DFT results

* Hg₄GaVO₈ (F222): PBE+D3(BJ) formation energy from the elements -1.1 eV atom⁻¹
* SrCaO2 (P4/mmm): PBE (remark: doubtful: it includes the strain energy of another functional's geometry) formation energy from the elements -2.8 eV atom⁻¹